[scalar-relativistic r²SCAN] isolated neutral He–As atom pair, lowest state found, E_int/Vnn, with Vnn the nuclear repulsion energy (remark: not checked against measurements): screening function (0.7 Å apart) = 0.0417, screening function (0.8 Å apart) = 0.0289, screening function (0.9 Å apart) = 0.0201, screening function (1 Å apart) = 0.0141, screening function (1.1 Å apart) = 0.0102, screening function (1.2 Å apart) = 0.00771
[scalar-relativistic r²SCAN] isolated neutral Sr–Re atom pair, lowest state found, E_int/Vnn, with Vnn the nuclear repulsion energy (remark: not checked against measurements; lacks spin-orbit coupling, which matters here): screening function (1.1 Å apart) = 0.00383, screening function (1.2 Å apart) = 0.00265, screening function (1.3 Å apart) = 0.00184, screening function (1.4 Å apart) = 0.00126, screening function (1.5 Å apart) = 0.000842, screening function (1.6 Å apart) = 0.000555
[scalar-relativistic r²SCAN] isolated neutral Ta–W atom pair, lowest state found, E_int/Vnn, with Vnn the nuclear repulsion energy (remark: not checked against measurements): screening function (1 Å apart) = 0.00332
[scalar-relativistic r²SCAN] isolated neutral B–Lu atom pair, lowest state found, E_int/Vnn, with Vnn the nuclear repulsion energy (remark: not checked against measurements): screening function (0.45 Å apart) = 0.0670, screening function (0.5 Å apart) = 0.0540, screening function (0.6 Å apart) = 0.0363, screening function (0.7 Å apart) = 0.0249, screening function (0.8 Å apart) = 0.0169, screening function (0.9 Å apart) = 0.0113